Calculated properties

AcCoO3 (Pm-3m, cubic), species: O2, start: crystal by r2SCAN+U → mass that the first step gives off as O2 2.4 %